DFT results

Ga$_5$P$_3$As$_2$ (space group R3m) was studied in PET-OMat-S (machine-learned potential), where its volume equals 22.0 Å³/atom.